DFT results

r2SCAN run on TiMo4In (F-43m) finished: bulk modulus B = 191 GPa